Computed values

the reaction CF3CHO* → CF3CO* + H* on Ir(111) precovered with 3.9 N per nm², 1.03 nm² cell by rev-vdW-DF2 (remark: this method missed its lab check on clean surfaces' barriers; any barrier to entering the layer is left out) -> E<sub>a</sub>,app (from the gas-phase reactant) -0.63 eV
the reaction Mo(C6H6)2* → Mo(cyclo[CCHCHCHCHCH])(C6H6)* + H* on Mo(321) precovered with 10.8 O per nm², 1.67 nm² cell by RPBE//rev-vdW-DF2 (remark: any barrier to entering the layer is left out) -> E<sub>a</sub>,app (from the gas-phase reactant) 0.85 eV
the reaction N2H4* → 2 NH2* on Ru(0001) precovered with 1.3 chd per nm², 1.59 nm² cell, chd: 1,3-cyclohexadiene by RPBE//rev-vdW-DF2 (remark: the search may have missed a lower arrangement of the layer; any barrier to entering the layer is left out) -> E<sub>a</sub>,app (from the gas-phase reactant) -0.08 eV
the reaction Al(CH3CH(CH2)CH3)3* → Al(CH3CH(CH2)CH3)2* + CH3CH(CH2)CH3* on Al/Ni-terminated NiAl(110) precovered with 1.8 PF3 per nm², 1.64 nm² cell by optB88-vdW//rev-vdW-DF2 (remark: the same calculation in rev-vdW-DF2 missed its lab check on clean surfaces' barriers; the saddle has no imaginary mode on a rigid slab) -> E<sub>a</sub>,app (from the gas-phase reactant) -1.42 eV
dissociation of RuCl2(CO)3* into RuCl2(CO)2* and CO* on the Al-terminated RuAl(100) slab precovered by C2H5 at 3.7 per nm², 1.07 nm² surface supercell by RPBE//rev-vdW-DF2 -> E<sub>a</sub>,app (from the gas-phase reactant) -0.02 eV